Calculated properties

Calculations on the band of the rock of GeH3 bonded to Ge (4 modes per cell) at the reacting site after the step Ge2H6(g) → GeH3* + GeH3* (at neighbouring atoms of two dimers in one row (bare Ge and bare Ge)) on otherwise hydrogen-saturated 2×1 silicon (001) surface (2.4 nm² cell) with DFT (PBEsol) (remark: the product may have lower forms) yield a harmonic wavenumber (intensity-weighted mean) of 440 cm-1. With HSE06-D3(BJ), we obtain for the band of the symmetric Si-O stretch of OH bonded to Si (mixed with the Si-O stretch of OH bonded to Si; motion of the slab's own bonds; one mode per cell) on amorphous SiO2 surface model (OH coverage = 4.1 nm⁻²) (1.5 nm² cell) (remark: such values missed their lab check in r2SCAN+rVV10; one small patch, and a learned potential made the glass) a harmonic wavenumber of 911 cm-1.